{"compound": "PdCuAsO", "space_group": "P4/nmm", "system": "neutral antisite As on the Cu sublattice (AsCu), 32-atom cell", "method": "r2SCAN meta-GGA", "density of states within about 0.4 eV of the Fermi energy [states/eV per atom]": 0.560}